Simulation summary

When galaxite (manganese(II) aluminate) is calculated with GW (G0W0 from r2SCAN), the computed bandgap is 5.28 eV. When C4H8Cl4O2Te (space group Cmcm) is calculated with r2SCAN+rVV10, the computed bandgap is 2.84 eV. We ran HSE06 on Cs3LaSb2O6 (space group P-3m1) and found that its computed bandgap is 4.05 eV. When Ba3Ga2 intermetallic (space group C2/c) is calculated with r2SCAN, the computed bandgap is 0.00 eV. We ran HSE06 on the strontium tin germanide SrSnGe (space group P3m1) and found that its computed bandgap is 0.00 eV. When the lanthanum copper silver germanide La2Cu4AgGe3 (space group P-4m2) is calculated with r2SCAN, the computed bandgap is 0.00 eV. We ran r2SCAN on Dy2Al (space group Pnma) (remark: 4f levels left out) and found that its computed bandgap is 0.00 eV. We ran HSE06 on Ba2SnO2Se2 (space group I4/mmm) and found that its computed bandgap is 0.98 eV. We ran HSE06 on C13H10N2O3 (space group P-1) and found that its computed bandgap is 2.76 eV. We ran r2SCAN on the rubidium lithium fluoride RbLiF3 (space group P2_1/c) and found that its computed bandgap is 1.67 eV. When the strontium calcium titanium oxide SrCa3Ti4O12 (space group Pm) is calculated with HSE06, the computed bandgap is 3.86 eV. When the lithium lead cerium selenide Li2PbCeSe4 (space group P2/m) is calculated with HSE06, the computed bandgap is 0.88 eV. When GdCu2ScO4 (space group P-3m1) is calculated with HSE06, the computed bandgap is 3.70 eV. When Al2O3 (aluminum(III) oxide) (space group R-3) is calculated with HSE06, the computed bandgap is 7.87 eV. In the lab, Al2O3 (phase not stated) shows a band gap of 8.8 eV (direct). When H2SO4 (sulphuric acid) (space group P2_1/c) is calculated with r2SCAN+rVV10, the computed bandgap is 7.00 eV. When Nd2O2Te (neodymium oxytelluride) (space group I4/mmm) is calculated with GW (G0W0 from r2SCAN) (remark: 4f levels left out), the computed bandgap is 2.97 eV. When CsTlGeBr2Cl2 (space group I4mm) is calculated with HSE06, the computed bandgap is 2.16 eV. When the indium plutonium vanadium chloride InPuVCl6 (space group P-31c) is calculated with HSE06, the computed bandgap is 2.65 eV. When Ag(O2)2F (space group C2/m) is calculated with HSE06, the computed bandgap is 2.49 eV. We ran r2SCAN on Sc2Hf3Zn2 (space group R3m) and found that its computed bandgap is 0.00 eV. We ran HSE06 on ZrP2O7 (zirconium(IV) pyrophosphate) (space group P2_1/c) and found that its computed bandgap is 6.34 eV. We ran r2SCAN+rVV10 on C9H16O3 (space group P2_1) and found that its computed bandgap is 5.14 eV. When La3Pd2Sn3 (space group Cmcm) is calculated with r2SCAN, the computed bandgap is 0.00 eV. When Ca6SnO8 (space group Fm-3m) is calculated with HSE06, the computed bandgap is 4.90 eV.